Computed values

r2SCAN run on tetragonal Zr2NbGa (space group P4/mmm) finished: bare Drude plasma energy = 4.56 eV, smallest principal value of unscreened ħω_p = 3.11 eV, lowest-energy plasmon = 17.39 eV, solar absorptance α_s (opaque) = 41 %, fraction of daylight transmitted by a 10-nm-thick film = 22 %, width of the photon-energy range with hyperbolic dispersion = 0.00 eV
r2SCAN run on rhombohedral Mg4Rh3Ag (space group R-3m) finished: small-sphere absorption in water over the 400–700 nm range = 22 μm²/μm³, small-sphere absorption in water over the 700–1350 nm range = 5.3 μm²/μm³
r2SCAN run on cubic ScCu2Ag (space group Fm-3m) finished: volume = 15.3 Å³ per atom
r2SCAN run on hexagonal Hf2SnB (space group P6_3/mmc) finished: Drude plasma frequency = 4.29 eV, Fermi velocity v_F (rms) = 7.25 ×10⁵ m/s, figure of merit ρ_0λ = 20.3 ×10⁻¹⁶ Ω m², smallest principal plasma frequency = 2.15 eV, largest principal plasma frequency = 5.03 eV, ρλ product along the best axis = 15.0 ×10⁻¹⁶ Ω m²
r2SCAN run on Sr2RhAu (space group P21/m) finished: shear modulus = 20.7 GPa, Young's modulus = 53.5 GPa, ν = 0.29, D_calc = 7.20 g/cm3, bulk modulus B = 42.9 GPa, universal anisotropy index A^U = 0.31
HSE06 run on Mn4As3P (space group Pmm2) finished: calculated bandgap = 0.00 eV
r2SCAN run on alpha-Cu7PSe6 finished: electron effective mass along b = 0.44 m₀, m_e* along c = 0.61 m₀, electron effective mass along a = 0.68 m₀
r2SCAN run on monoclinic Sr5RhAg (space group P2_1/m) finished: E_f = -0.14 eV/atom
r2SCAN run on Ti2Ni3Si (space group P63/mmc) finished: small-sphere absorption in water over the 400–700 nm range = 13 μm²/μm³, small-sphere absorption in water over the 700–1350 nm range = 4.5 μm²/μm³
r2SCAN run on tetragonal Fe2Pt9In (space group P4/mmm) finished: volume = 15.2 Å³ per atom
r²SCAN+rVV10 shifted to the HSE06 gap run on orthorhombic FrZnCmTe3 (space group Cmcm) finished: n_∞ = 2.56, electronic dielectric constant = 6.55, refractive index n (λ = 589 nm) = 2.86, long-wavelength Δn = 0.171, refractive-index anisotropy at 589 nm = 0.279, E_onset (direct absorption, α = 1/μm) = 2.43 eV
r²SCAN+rVV10 run on hexagonal CsYbSe2 (space group P6_3/mmc) finished: small-sphere absorption in water over the 400–700 nm range = 2.5 μm²/μm³, small-sphere absorption in water over the 700–1350 nm range = 5.3 μm²/μm³
r2SCAN run on FeNiRhIr (space group Pmm2) finished: principal EFG component V_zz at the Fe site = -1.69 ×10²¹ V/m², η of the EFG at Fe = 0.44, principal EFG component V_zz at the Ni site = -1.50 ×10²¹ V/m², η of the EFG at Ni = 0.62, magnitude of e²qQ/h at the Ni site = 5.89 MHz, Ni NQR frequency ν_NQR (highest line) = 3.13 MHz
HSE06 run on cubic LuCu6O8 (space group Fm-3m) finished: calculated energy gap for one spin direction = 2.55 eV
r2SCAN run on Fe2CoSn (space group F-43m) finished: dip position in the reflection spectrum = 700 nm, R_min at the reflectivity dip = 57 %
r2SCAN run on orthorhombic CaMgS2 (space group Cmcm) finished: sulfur 3p occupation number per atom = 5.4, occupied S 3p band center relative to the valence band maximum = -1.72 eV